Calculated properties

SiO₂ on Si₀.₇₅Ge₀.₂₅(001) strained to the silicon lattice, Si dangling bond (backed by two Si and one Ge, a centre of the Pb family) near the interface, 0.9 Å into the Si0.75Ge0.25 from interface 1, total charge 0, reaction: Si-Cl + H2O → Si-OH + HCl by HISS (remark: one path at one site in one model; not checked against measurements) => barrier for the forward reaction 0.72 eV, reverse reaction barrier 0.27 eV, E_FS − E_IS 0.45 eV